DFT results

PBE gives a neutral Bi antisite on the Ru site in rhombohedral BiRuO3 (bismuth ruthenium oxide) (space group R3c) (30-site supercell) a density of electronic states g(E) within roughly 0.4 eV on either side of the Fermi level of 0.474 states/eV per atom.